Calculated properties

PBEsol ΔSCF on r²SCAN+rVV10 geometries run on hydroxylated α-Al2O3(0001) (15.3 bridging OH/nm²), C atom (bonded to 2 H, O and C; one of 5 alike) of intact adsorbed Nb(OEt)5, coverage 0.73 per nm² (remark: its lab check passed, but had no case like this) finished: core-level C 1s binding energy (from the vacuum level of the adsorbate-free surface, calibrated to one measured line) = 290.74 eV
r²SCAN ΔSCF on r²SCAN+rVV10 geometries run on SiO2 (amorphous, Si-CH3 coverage 4.1 nm⁻²), surface C atom (bonded to 2 H, and to N of the adsorbate; 0.9 Å above the adsorbate-free surface's top heavy atom) beside reacted atomic N (turned into CH3N (with CH3 from the slab, on Si)), coverage 0.69 per nm² (remark: its lab check passed, but had no case like this; one small patch, and a learned potential made the glass; other products may be lower; about the mean of a spin-split line) finished: core-level C 1s binding energy (from the vacuum level of the adsorbate-free surface, calibrated to one measured line) = 290.20 eV